Task: estimate the transition-state theory with Eckart tunneling on PBE0-D3(BJ)//ωB97X-D3(BJ) result for the vapor-phase ligand metathesis of IrF6 with Al(CH3)3 giving Ir(CH3)F5 and Al(CH3)2F (remark: not checked against measurements; in ωB97M-V at 300 °C it's limited by collisions, so only an upper bound; overstated, as the saddle lies below the reactants; the pair may be trapped as a complex; strong spin-orbit coupling is left out).
Answer: log10 of the rate constant in cm³ molecule⁻¹ s⁻¹ (100 °C, high-pressure limit) -9.5, log10 of the rate constant in cm³ molecule⁻¹ s⁻¹ (200 °C, high-pressure limit) -9.5, log10 of the rate constant in cm³ molecule⁻¹ s⁻¹ (300 °C, high-pressure limit) -9.4 and log10 of the rate constant in cm³ molecule⁻¹ s⁻¹ (400 °C, high-pressure limit) -9.4

Task: estimate the HSE06 ΔSCF on r2SCAN+rVV10 geometries result for a Co atom (bonded to 5 C and Co; one of 2 alike) of gaseous dicobalt hexacarbonyl tert-butylacetylene (CCTBA) (gas phase, single molecule) (remark: its calibration, in a metal, may not carry over; less sure for a transition metal in a compound).
Answer: core-level Co 2p3/2 binding energy (from the vacuum level, calibrated to one measured line) 786.63 eV

Q: What does rev-vdW-DF2 give for an ordered monolayer of the phosphonic acid C18H39O3P (R-PO(OH)2 → RPO3H* + H*, R = octadecyl, H* on a surface anion) on WO3(001) (monoclinic, clean surface) (areal density 3.69 nm⁻², 2-molecule supercell) (remark: protons moved, so the layer isn't quite the equation's product)?
A: The number of gauche bonds in the tails is 0 per cell, the mean number of bonds to the surface is 1 per molecule and the mean bond length from the molecule's O to the surface's W is 2.17 Å.

Q: What does HSE06+rVV10 on r2SCAN+rVV10 geometries give for single Hf atom on suspended single-layer 1H-MoSe2 with one V_Se in the top face (remark: the same calculation in r2SCAN+rVV10 missed its lab check; the highest hop lies on one face, not in the crossing)?
A: The energy relative to the free atom (at the transition state for passing through) is -2.95 eV and the energy relative to an adatom on the pristine sheet (at the transition state for passing through) is -0.74 eV.

Q: What does rev-vdW-DF2 give for 3 Ti atoms clustered on an α-cristobalite SiO2(101) surface having 4.9 single surface hydroxyls (one OH per Si) per nm² (minimum-energy configuration found, non-reacted with the surface) (remark: the same calculation in r2SCAN+rVV10 missed its lab check; may include a change of the surface itself; an atom lies within the surface; rests on an intact structure that is metastable against reacting with the surface; the flat form isn't level)?
A: The energy to detach one atom as an isolated adatom is 1.64 eV.

Task: estimate the LDA result for polar orthorhombic (Pca21) Hf0.5Zr0.5O2 with Mg on 6.25% of the cation sites and compensating vacancies on 3.12% of the O sites ((001) film at 0% biaxial strain, one quasi-random Hf15Zr15Mg2O62 cell, single domain, axis 1 the long one and 3 along the polarization as counted from fluorite) (remark: not checked against measurements).
Answer: piezoelectric constant d33,f of a clamped film (along its normal) -1.87 pm/V

Q: What does PBEsol ΔSCF on r2SCAN+rVV10 geometries give for a surface O atom (bonded to 2 Al, and to Si of the adsorbate; 0.2 Å above the adsorbate-free surface's top heavy atom) beside intact adsorbed SiH2I2 on clean α-Al2O3(0001) slab (adsorbate coverage of 0.73 per nm²) (remark: its lab check passed, but had no case like this; at best metastable, as a reacted form is lower)?
A: The core-level O 1s binding energy (from the vacuum level of the adsorbate-free surface, calibrated to one measured line) is 537.30 eV and the core-level O 1s binding-energy shift (relative to the substrate's own line) is 1.84 eV.

Task: estimate the ωB97X-D3(BJ) result for an intermediate of the gas-phase ligand exchange AlH(CH3)2 + Al(C2H5)3 → Al(C2H5)(CH3)2 + AlH(C2H5)2 (singlet, with both the old and the new bonds).
Answer: Al-H distance (bond that the reaction forms) 1.73 Å and Al-H Mayer bond order (bond that the reaction forms) 0.46

Task: estimate the ωB97M-V/SMD//B3LYP-D4 result for the second intermediate in the aqueous oxidation of the Ga-P bond of GaCl2(H2O)-PH2 (a cluster model of GaP) by H2O2 (3 further explicit waters, etchant at 1 mol/L, multistep oxidation; at this point: with the bond whole and no new group other than water on the metal after the oxidant has split).
Answer: Ga-P Wiberg bond order (bond to the leaving group) 0.72, intrinsic atomic orbital charge on the central Ga 0.83 e and intrinsic atomic orbital charge on the leaving P 0.88 e

Task: estimate the r2SCAN+rVV10 result for Bi_4 on one layer of hexagonal BN (h-BN) (minimum-energy configuration found, non-reacted with the surface) (remark: this method missed its lab check).
Answer: binding energy per atom against isolated adatoms (positive if bound) 1.91 eV, energy to detach one atom as an isolated adatom 3.29 eV, binding energy per atom against free atoms (positive if bound) 2.09 eV and energy to split into adsorbed clusters of 2 and 2 atoms 3.19 eV

Task: estimate the optB88-vdW//rev-vdW-DF2 result for N2H4* dissociation to NH2NH* + H* on the TiN(100) surface exposing both N and Ti (remark: the same calculation in rev-vdW-DF2 missed its lab check).
Answer: activation barrier from the adsorbed reactant 0.73 eV and energy of the transition state relative to the gas-phase reactant -0.40 eV

Q: What does ωB97M-V//ωB97X-D3(BJ) give for gaseous As(vinyl)2 (name: divinylarsenic)?
A: The As 4p share of the orbital emptied by vertical ionization is 68 %, the C 2p share of the orbital emptied by vertical ionization is 31 % and the root-mean-square radius of the orbital emptied by vertical ionization is 2.1 Å.

Task: estimate the r2SCAN result for an O atom (bonded to 2 In and 1 Ga; 2.68 Å from the defect) at an O vacancy holding two H (charge +2; as one H on metal and a hydroxyl; the missing O was bonded to 3 In and 1 Ga; nearest metals In at 2.2 Å, In at 2.2 Å, In at 2.3 Å, Ga at 2.4 Å and In at 3.1 Å) in amorphous In-Ga-Zn oxide (In:Ga:Zn = 4:1:1) (remark: such values missed their lab check; a learned potential made the glass).
Answer: quadrupole coupling C_Q of ¹⁷O 5.31 MHz and field-gradient asymmetry η 0.59

Task: estimate the RPBE//rev-vdW-DF2 result for the reaction cyclo[CH2CH2CH2CHCH]* → cyclo[CH2CH2CHCHCH]* + H* on Al-terminated γ-TiAl(110) (remark: not checked against measurements).
Answer: reaction energy (each species adsorbed separately) 0.21 eV

Task: estimate the PBEsol on HSE06 geometries result for a pair made of a fluorine-on-oxygen substitution and the hydrogen interstitial in monoclinic zirconia (space group P2_1/c) (charge +1, spin 1/2, on the O site with 3 Zr at a mean 2.09 Å, about C1 symmetry, nucleus: Zr with 7 O at 2.05 to 2.25 Å, 3.34 Å from the atom with the most spin) (remark: not checked against measurements; this charge is never the stable one).
Answer: quadrupole coupling eQVzz/h of ⁹¹Zr -30.8 MHz

Task: estimate the r2SCAN+rVV10 on r2SCAN geometries result for an extra Mo atom in hydrogenated amorphous silicon, with 10% H (charge 0, mean over cells' lowest sites) (remark: not checked against measurements; a learned potential made the glass; the glass settled further in some cells).
Answer: solution energy (against bulk Mo) 0.34 eV and solution energy (against a free Mo atom) -5.64 eV

Task: estimate the r2SCAN+rVV10 result for a vacancy of N in free-standing monolayer ZrNCl (β) (remark: such values missed their lab check).
Answer: transition level above valence band (+2/+1) 0.30 eV, transition level below conduction band (+2/+1) 1.89 eV and transition level relative to the vacuum level (+2/+1) -6.64 eV

Task: estimate the r2SCAN result for a pair made of substitutional gallium and the hydrogen interstitial in diamond cubic silicon (energetically preferred configuration in each charge state).
Answer: relaxation volume (charge 0) 11.4 Å³, slope of the formation energy with tensile biaxial strain in the (001) plane (charge 0, minimum over orientations) -89 meV/%, slope of the formation energy with tensile biaxial strain in the (001) plane (charge 0, maximum over orientations) -83 meV/%, slope of the formation energy with tensile strain under uniaxial stress along [110] (charge 0, minimum over orientations) -54 meV/% and slope of the formation energy with tensile strain under uniaxial stress along [110] (charge 0, maximum over orientations) -30 meV/%

Q: What does r2SCAN give for the amorphous form of Zr41Si11N48 (non-spin-polarized DFT, bonding tolerance of 0.45 Å on the covalent radii sum) (remark: a learned potential made the glass)?
A: The mean number of Si neighbours of N is 0.26, the mean number of Zr neighbours of N is 4.01, the mean number of N neighbours of Si is 1.17, the mean number of Si neighbours of Si is 0.72, the mean number of Zr neighbours of Si is 5.31 and the mean number of N neighbours of Zr is 4.71.

Q: What does r2SCAN+rVV10//rev-vdW-DF2 give for the (301) surface of CoSi (space group P213) (outer planes as cut: Si/Si/Si2/Co at depths of 0.0/0.1/0.3/0.6 Å) (remark: not checked against measurements)?
A: The surface energy (at mid-range chemical potentials) is 2.50 J/m².

Q: What does TASK give for a Ge•(Si₂Ge) dangling bond near the relaxed Si0.75Ge0.25(001)/SiO2 boundary (Si0.75Ge0.25 side of interface 1, d = 0.9 Å) (remark: one site in one model; one charge is only metastable; the same calculation in HSE06 failed its lab check on Si and SiC)?
A: The transition level above valence band of Si0.75Ge0.25 (+1/0) is -0.62 eV.

Task: estimate the PW6B95-D3(BJ)//ωB97X-D3(BJ) result for the silyl-transfer reaction SiH3Cl + SiH4 → Si2H6 + HCl in the gas phase (remark: not checked against measurements).
Answer: activation enthalpy at 298 K (from separated reactants, singlet path) 230.6 kJ/mol

Q: What does rev-vdW-DF2//r2SCAN+rVV10 give for the reaction Ga* + 3 F* + 3 SiH4(g) → Ga vacancy + GaH3(g) + 3 SiH3F(g) at a top Ga atom (originally bonded to 3 F and 2 O) on fluorinated β-Ga2O3(010), with 11.6 F per nm² (1.37 nm² cell) (remark: r2SCAN+rVV10 missed its lab check on which materials etch; the surface is metastable, as it has a lower form)?
A: The overall reaction energy per atom removed is 2.53 eV.

Task: estimate the transition-state theory on HSE06-D3(BJ)//r2SCAN+rVV10 result for the reaction CH4(g) → CH3* + H* (dissociative adsorption; CH3 goes to the Ga rest atom and H to the Ga adatom) at an adatom and the nearest rest atom (bare Ga and bare Ga) on clean Ga-adatom GaN(0001)-(2×2) surface (A = 1.05 nm² per surface cell) (remark: r2SCAN+rVV10 missed its lab check on barriers).
Answer: log10 of the rate of crossing the barrier in s⁻¹ (from the gas at 1 Torr, per free site, 700 °C) -1.2, log10 of the rate of crossing the barrier in s⁻¹ (from the gas at 1 Torr, per free site, 900 °C) -0.3 and log10 of the rate of crossing the barrier in s⁻¹ (from the gas at 1 Torr, per free site, 1100 °C) 0.3